Calculated properties

crystal; space group; case; functional; remark; result
Mo1 P1; P-6m2, hexagonal; vanadium diffusing by the vacancy mechanism, on the Mo sublattice, in a pair with one Mo vacancy; RPBE on r2SCAN geometries; not checked against measurements; vacancy–solute binding energy, positive for attraction 0.00 eV
aqueous cleavage of the Si-O bond of Si((CH2)3NH2)(OH)2-OSiH3 (a cluster model of a low-k film or a silane's monolayer) by H3PO4; -; associative attack at 1 molar etchant, with 3 more water molecules included explicitly; PBE0-D3(BJ)/SMD//B3LYP-D4; this method missed its lab check; "ΔG‡(25 °C, largest rise from reactants or any earlier minimum) 57.2 kJ mol⁻¹; decadic logarithm of the Eyring–Polanyi rate per bond in s⁻¹ at 25 °C with etchant at 1 mol dm⁻³ 2.8"